MS1 run on Al₂Fe₅MnNb₄ (Amm2) (remark: doubtful: it includes the strain energy of another functional's geometry) finished: formation energy per atom = -0.26 eV atom⁻¹
DFT-PBEsol run on GaYLa₂N (P4/mmm), neutral N vacancy defect, 30-site supercell finished: density of states N(E) averaged over approximately E_F ± 0.4 eV = 0.684 states/eV per atom
DFT-PBEsol run on Hf₄C₂AsTe (11-20) surface (P-6m2), film 8.6 angstroms in thickness finished: density of states N(E) averaged over approximately E_F ± 0.2 eV = 0.445 states/eV per atom
MACE-MPA-0 (machine-learned potential) run on MnRh3Zn4 (P4/mmm), neutral Mn vacancy, 32-atom cell, from the pure elements finished: E_form = 0.37 eV
DFT (r2SCAN) run on AlPtLa₂ (R3m), Ga atom occupying an Al lattice site, 1 of 8 replaced finished: substitution energy = -0.23 eV
WC run on Ta₂Pb₂O₇ (C2/m) finished: electron effective mass m* = 0.99 m_0
hybrid DFT (HSE06) run on TiHf₂Mg₃N₆, (100) film, thickness t ≈ 13 Å (ordered-cell indices), Ca substitution at the outermost Mg sites finished: theoretical min. direct gap = 1.811 eV
DFT-PBEsol run on BaHfAs2O8 (C2/m) finished: theoretical band gap E_g = 3.91 eV
evGW0@r²SCAN run on Co₂RhRb₂S₄ (Fmmm), Pd atom occupying a Co lattice site, 1 of 8 replaced finished: theoretical max. energy gap near E_F = 0.569 eV, theoretical energy gap between occupied and unoccupied states = 0.569 eV
DFT-PBEsol run on Ca2VN3 (Cmc21), neutral N interstitial, 36-atom cell, from the pure elements finished: E_form = 1.60 eV
rev-vdW-DF2 run on In₇Pd₂Ca (100) surface (I4/mmm), film 6.9 angstroms in thickness (remark: doubtful: it includes the strain energy of another functional's geometry) finished: surface energy σ = 0.81 J m-2
r²SCAN+D3(BJ)-ATM+SOC run on MgIn2Ga2 (P4/mbm) finished: density of states N(E) averaged over approximately E_F ± 0.4 eV = 0.412 states/eV per atom